First-principles data

crystal, space group, method, remark, specific surface energy [J/m^2]
Cu2GeTeS2 (112) surface, Imm2, DFT-r2SCAN, may be polar, 0.4
Sc16Mg7CuO32 (100) surface, P-43m, DFT-r2SCAN, may be polar, 1.2